Computed values

Within r2SCAN+rVV10, C$_{4}$H$_{8}$N$_{2}$O$_{2}$S in #2 is found to have a linear pressure coefficient of E$_{g}$ of -74.4 meV/GPa, a computed hydrostatic deformation potential of the gap (dE_g/dlnV) of 1.00 eV, a computed V(∂E$_{g}$^dir/∂V) of 0.90 eV and an incompressibility K of 13.5 GPa.

C10H11Cl2NO2 in Pc was studied in r2SCAN+rVV10, where its linear pressure coefficient of E$_{g}$ equals -146 meV/GPa, its computed hydrostatic deformation potential of the gap (dE_g/dlnV) equals 1.68 eV, its computed V(∂E$_{g}$^dir/∂V) equals 1.68 eV and its incompressibility K equals 11.5 GPa.

LaAgF$_{4}$ in #123 was studied in r2SCAN meta-GGA, where its linear pressure coefficient of E$_{g}$ equals -11.2 meV/GPa, its computed hydrostatic deformation potential of the gap (dE_g/dlnV) equals 0.81 eV, its computed V(∂E$_{g}$^dir/∂V) equals 0.82 eV and its incompressibility K equals 71.9 GPa.

Sc$_{2}$GeSe$_{4}$ in #227 was studied in r2SCAN+rVV10, where its linear pressure coefficient of E$_{g}$ equals -80.0 meV/GPa, its computed hydrostatic deformation potential of the gap (dE_g/dlnV) equals 4.54 eV, its computed V(∂E$_{g}$^dir/∂V) equals 3.79 eV and its incompressibility K equals 56.7 GPa.

In2ThBr6 in C2/c was studied in r2SCAN+rVV10, where its linear pressure coefficient of E$_{g}$ equals -67.0 meV/GPa, its computed hydrostatic deformation potential of the gap (dE_g/dlnV) equals 1.40 eV and its incompressibility K equals 20.9 GPa.

Within r2SCAN+rVV10, Ge$_{4}$Te$_{3}$S in #13 is found to have a linear pressure coefficient of E$_{g}$ of -81.3 meV/GPa, a computed hydrostatic deformation potential of the gap (dE_g/dlnV) of 2.73 eV, a computed V(∂E$_{g}$^dir/∂V) of 4.12 eV and an incompressibility K of 33.6 GPa.

BiNiV$_{2}$O$_{8}$ in #164 was studied in r2SCAN+U, where its linear pressure coefficient of E$_{g}$ equals 5.6 meV/GPa, its computed hydrostatic deformation potential of the gap (dE_g/dlnV) equals -0.56 eV, its computed V(∂E$_{g}$^dir/∂V) equals -3.74 eV, its relative change in magnetic moment per unit volumetric strain, (dM/M)/(dV/V) equals 0.09 and its incompressibility K equals 100 GPa.

Na5ReO6 in C2/m was studied in r2SCAN meta-GGA, where its linear pressure coefficient of E$_{g}$ equals 11.3 meV/GPa, its computed hydrostatic deformation potential of the gap (dE_g/dlnV) equals -0.73 eV, its computed V(∂E$_{g}$^dir/∂V) equals -0.73 eV and its incompressibility K equals 64.8 GPa.

Within r2SCAN meta-GGA, CaSeO$_{4}$ in #63 is found to have a linear pressure coefficient of E$_{g}$ of 24.3 meV/GPa, a computed hydrostatic deformation potential of the gap (dE_g/dlnV) of -1.49 eV, a computed V(∂E$_{g}$^dir/∂V) of -2.18 eV and an incompressibility K of 61.3 GPa.

Within r2SCAN meta-GGA, KBeP in Pnma is found to have a linear pressure coefficient of E$_{g}$ of -36.1 meV/GPa, a computed hydrostatic deformation potential of the gap (dE_g/dlnV) of 0.98 eV, a computed V(∂E$_{g}$^dir/∂V) of -3.07 eV and an incompressibility K of 27.2 GPa.

Within r2SCAN+U, Ba2InMoO6 in R-3m is found to have a linear pressure coefficient of E$_{g}$ of -8.6 meV/GPa, a computed hydrostatic deformation potential of the gap (dE_g/dlnV) of 1.04 eV, a computed V(∂E$_{g}$^dir/∂V) of 1.04 eV, a relative change in magnetic moment per unit volumetric strain, (dM/M)/(dV/V) of 0.18 and an incompressibility K of 122 GPa.

K$_{3}$Ni$_{2}$O$_{4}$ in #11 was studied in r2SCAN+U, where its linear pressure coefficient of E$_{g}$ equals -27.8 meV/GPa, its computed hydrostatic deformation potential of the gap (dE_g/dlnV) equals 1.32 eV, its computed V(∂E$_{g}$^dir/∂V) equals 1.26 eV, its relative change in magnetic moment per unit volumetric strain, (dM/M)/(dV/V) equals 0.77 and its incompressibility K equals 47.6 GPa.